DFT results

Within PBEsol+DMFT, NbBrCl [P3m1] is found to have a largest long-lived d-shell local moment in the paramagnetic state of 0.216 μB, a maximum short-time (τ = 0) d-shell moment of 1.661 μB and a quasi-particle mass in units of the bare band mass of 1.226.